compound  symmetry  system  functional  remark  result
zinc blende GaAs  -  Cr(Ga) defect, charge -1, spin 2, about Cs symmetry, nucleus: Ga with 4 As at 2.41 to 2.46 Å, 4.07 Å from the atom with the most spin, mean of 2 alike  HSE06  the isotropic part lacks core polarization  ⁶⁹Ga isotropic hyperfine coupling 24.2 MHz; dipolar hyperfine coupling T(⁶⁹Ga) (A∥ = A_iso + 2T) 0.69 MHz
HfCp(NMe2)3 adsorbed on fluorinated bixbyite In2O3(111), with 3.4 bridging F per nm²  -  molecularly adsorbed at 0.56 per nm²  rev-vdW-DF2//r2SCAN+rVV10  not checked against measurements; a bond of the surface opens  adsorption energy (negative if bound) -1.98 eV
TaSi2  P6_222  sulfur trapped by the silicon vacancy, S with 5 Ta and 7 Si neighbors, including Si vacancy formation, chemical potentials from gaseous S2 for S and the pure element for Si  RPBE on rescaled r2SCAN geometries  not checked against measurements  energy of solution ΔE_sol (ZPE not included) 0.69 eV; solution energy including r2SCAN zero-point energy 0.72 eV
hydroxyl-covered anatase TiO2(001) with a terminal OH density of 4.7 × 10¹⁴ cm⁻²  -  O atom (in ClHOTi; bonded to H and Ti; accepting an H bond from O, donating an H bond to O) of the adsorbed product of the step (O)2TiCl2* + H2O → (O)2TiCl(OH)* + HCl (earlier: TiCl4 binds at O-H and loses Cl as HCl, then the grafted group loses Cl as HCl to another O-H), adsorbed at a surface density of 0.78 × 10¹⁴ per cm²  PBEsol ΔSCF on r2SCAN+rVV10 geometries  not checked against measurements; the real surface's full reconstruction is left out; the product may have lower forms  O 1s binding energy shift relative to O bonded to 2 H in gas-phase H2O -3.06 eV
Cd-substituted wurtzite ZnO (25% cation-site substitution)  -  (0001) thin film, in-plane biaxial strain +3%, one Zn36Cd12O48 quasirandom supercell, homogeneous ferroelectric switching along the path through the planar h-BN-like configuration  PBEsol  not checked against measurements  transition-state energy for polarization switching, relative to the initial polar state 107.2 meV per formula unit; end-point energy difference of the switching path (final minus initial) at fixed dopant arrangement 0.6 meV per formula unit; Ps along c (ΔP/2) 66.1 μC/cm2
O dangling bond (backed by one Si) with added CH3 near the interface of SiO2 on the polar faces of 4H-SiC  -  a-SiO2, 3.3 Å from interface 1 with the Si-terminated (0001) face of 4H-SiC  r2SCAN  one site in one model; the site was built around H, so may be tight; a lower structure may be missing; not checked against measurements  passivation reaction energy (negative if exothermic) exchanging atoms with graphite and H2 molecules (Fermi level at mid-gap of 4H-SiC) -1.35 eV; ΔEr of passivation by CH4 releasing 1/2 H2 (ΔEr < 0 exothermic), EF = midgap of 4H-SiC -0.11 eV
anatase TiO2 supercell of 24 formula units with 2 Ti replaced by Y and 1 O vacancy  -  most stable configuration found, stress-free, Pm symmetry  DD-PBE0 on r2SCAN+rVV10 geometries  not checked against measurements  calculated bandgap 3.62 eV
In-Zn-O in the amorphous phase (In:Zn at. ratio 2:1)  -  O atom (bonded to 3 In; 3.70 Å from the defect) at an O vacancy holding two H (charge 0; as two H on metals; the missing O was bonded to 4 In; nearest metals In at 1.9 Å, In at 2.1 Å, In at 2.4 Å, In at 2.6 Å and In at 3.4 Å)  r2SCAN  not checked against measurements; a learned potential made the glass; with the core hole its sign may differ  O 1s binding energy shift in the initial-state approximation, relative to the O mean in the pristine film -0.16 eV; initial-state chemical shift of the O 1s XPS binding energy from the same atom's defect-free value 0.15 eV
adsorbate-free 4H-SiC(11-20) surface  -  surface C atom (bonded to 3 Si, and to Hf of the adsorbate; level with the adsorbate-free surface's top heavy atom) beside intact adsorbed HfCl4, adsorbed at a surface density of 0.93 × 10¹⁴ per cm²  r2SCAN+rVV10  -  minimum C–Si bond length 1.84 Å; longest C–Si bond length 1.92 Å; C–Hf(ads) bond length 2.17 Å
α-cristobalite SiO2(101) with 4.9 single silanols per nm²  -  O atom (in a molecule with no bond to the surface; bonded to H and C; accepting 2 H bonds from O, donating an H bond to O) of intact adsorbed tBuOH, coverage 0.61 per nm²  HSE06 ΔSCF on r2SCAN+rVV10 geometries  not checked against measurements  core-level O 1s binding-energy shift (relative to O bonded to H and C in gaseous tBuOH) 0.17 eV
sphalerite-structure AlN:(Be,Zr) with 8.33 at.% Be and 8.33 at.% Zr relative to all cations  -  σ = 0, single SQS configuration, Al40Be4Zr4N48  LDA  not checked against measurements  total energy difference with respect to the wurtzite phase 43.6 meV per formula unit
Al3Sc  Pm-3m  randomly placed Mo atoms on Sc sites, 2.9 per 100 lattice sites, or 12% of the Sc sites  r2SCAN on PBEsol geometries  -  rough proportion of the projected density of states (PDOS) at the Fermi energy due to scandium 52 %; rough proportion of the projected density of states (PDOS) at the Fermi energy due to aluminum 26 %; rough proportion of the projected density of states (PDOS) at the Fermi energy due to molybdenum 22 %
monoclinic HfO2  -  La(Hf)-Ta(Hf) complex, charge +1, spin 1/2, about C1 symmetry, nucleus: Ta with 7 O at 1.89 to 2.23 Å, part of the defect, 3.91 Å from the atom with the most spin  DD-PBE0 on HSE06 geometries  transition-metal guests' couplings missed their lab check; the PAW potential made test molecules' isotropic parts too large; the isotropic part lacks core polarization  isotropic hyperfine coupling constant of ¹⁸¹Ta -0.96 MHz
initially bare rutile SnO2(110), after replacing 7.0 O per nm² by S  -  reaction O(surface) + H2S(g) → S(surface) + H2O(g), in-plane supercell area: 1.29 nm2  r2SCAN+rVV10  not checked against measurements; sensitive to the slab's thickness  mean ΔE_rxn from zero up to this coverage -0.42 eV; coverage-averaged reaction energy, 4.7 nm⁻² → this coverage -0.17 eV
Co transport along the Σ9 (114) symmetric [1-10]-tilt grain boundary in face-centered cubic Cu  -  -  PBEsol  the same calculation in r2SCAN missed its lab check  energy penalty for substitutional occupancy by Co relative to its most stable state there 0.00 eV; excess energy of the Co_Cu–V_Cu defect complex over the most favorable Co state there 0.96 eV; energy of the Co interstitial/interstitialcy relative to the lowest-energy Co configuration there 1.80 eV
(CH3)2NNH2* dissociation into N(CH3)2* and NH2* on Rh(111) with 3.0 preadsorbed PF3 per nm²  -  periodic surface cell of 1.01 square nanometres  optB88-vdW//rev-vdW-DF2  the same calculation in rev-vdW-DF2 missed its lab check on clean surfaces' barriers; the layer rearranges into a higher form than its reference, and a lower one may exist  activation energy (Ea) relative to the adsorbed reactant state 0.68 eV; transition-state destabilisation relative to the clean surface, both energies referenced to the gas (positive = less stable) -0.05 eV